DFT results

Formula  Space group  Case  Functional  Remark  log₁₀ cv for 50% Cl trapping at 100 °C (cv in vacancies per host atom)  log₁₀ cv for 50% Cl trapping at 400 °C (cv in vacancies per host atom)  log₁₀ cv for 50% Cl trapping at 800 °C (cv in vacancies per host atom)
TaB2  P6/mmm  Cl trapped at a vacancy of B  r²SCAN  not checked against measurements; the real crystal is probably full of vacancies, unlike this ideal one; the small cell strains the interstitial, raising its energy  -34.1  -19.4  -12.5
TiRu  Pm-3m  chlorine trapped by the ruthenium vacancy  RPBE on rescaled r²SCAN geometries  not checked against measurements  -58.7  -33.0  -21.1